{"formula": "FeCo2Pt3Ni2", "sg": "No. 99", "xc": "GGA-PBEsol", "aggregate shear-wave velocity VS [km/s]": 2.494, "Debye temperature from elastic constants [K]": 359.6}
{"formula": "NiCu2AgAl", "sg": "Pm", "xc": "EAM (force field)", "aggregate shear-wave velocity VS [km/s]": 2.008, "Debye temperature from elastic constants [K]": 280.0}
{"formula": "YSc2Hf3C3N3", "sg": "No. 8", "xc": "PET-OMAD-S (machine-learned potential)", "aggregate shear-wave velocity VS [km/s]": 4.152, "Debye temperature from elastic constants [K]": 590.6}
{"formula": "Cs2Li2CdHgSe4", "sg": "C222", "xc": "r²SCAN", "aggregate shear-wave velocity VS [km/s]": 1.662, "Debye temperature from elastic constants [K]": 179.0}
{"formula": "In3P2Sb", "sg": "No. 8", "xc": "MACE-MPA-0 (machine-learned potential)", "aggregate shear-wave velocity VS [km/s]": 2.084, "Debye temperature from elastic constants [K]": 225.2}
{"formula": "CuNi2Au3Ag3In6", "sg": "R3", "xc": "PET-OMat-S (machine-learned potential)", "aggregate shear-wave velocity VS [km/s]": 1.322, "Debye temperature from elastic constants [K]": 164.7}
{"formula": "Fe3Pt2Ni5", "sg": "No. 123", "xc": "r²SCAN", "aggregate shear-wave velocity VS [km/s]": 2.232, "Debye temperature from elastic constants [K]": 326.5}
{"formula": "Ba2Ag3HgGa6", "sg": "No. 187", "xc": "r²SCAN", "aggregate shear-wave velocity VS [km/s]": 1.837, "Debye temperature from elastic constants [K]": 218.2}
{"formula": "ordered ScTe0.75Se0.25", "sg": "No. 12", "xc": "PET-MAD-S 1.6 (machine-learned potential)", "aggregate shear-wave velocity VS [km/s]": 2.488, "Debye temperature from elastic constants [K]": 285.5}
{"formula": "Ag8In2Ga", "sg": "No. 12", "xc": "MACE-MPA-0 (machine-learned potential)", "aggregate shear-wave velocity VS [km/s]": 1.378, "Debye temperature from elastic constants [K]": 174.9}
{"formula": "YZnFeO6", "sg": "No. 149", "xc": "SevenNet-l3i5 (machine-learned potential)", "aggregate shear-wave velocity VS [km/s]": 2.740, "Debye temperature from elastic constants [K]": 402.1}
{"formula": "BeCd3HgS5", "sg": "P1", "xc": "SevenNet-0 (machine-learned potential)", "aggregate shear-wave velocity VS [km/s]": 1.946, "Debye temperature from elastic constants [K]": 227.6}
{"formula": "Zn2Cd2SSeTe2", "sg": "Amm2", "xc": "SevenNet-l3i5 (machine-learned potential)", "aggregate shear-wave velocity VS [km/s]": 1.787, "Debye temperature from elastic constants [K]": 195.2}
{"formula": "ScCrW4", "sg": "Cm", "xc": "PET-OMat-S (machine-learned potential)", "aggregate shear-wave velocity VS [km/s]": 2.351, "Debye temperature from elastic constants [K]": 311.6}
{"formula": "ordered Mg0.5Hg0.25Zn0.25Se", "sg": "No. 82", "xc": "PET-OMat-S (machine-learned potential)", "aggregate shear-wave velocity VS [km/s]": 1.929, "Debye temperature from elastic constants [K]": 214.7}
{"formula": "ordered Hg2NI0.25Cl0.75", "sg": "No. 164", "xc": "GGA-PBEsol", "aggregate shear-wave velocity VS [km/s]": 1.186, "Debye temperature from elastic constants [K]": 134.3}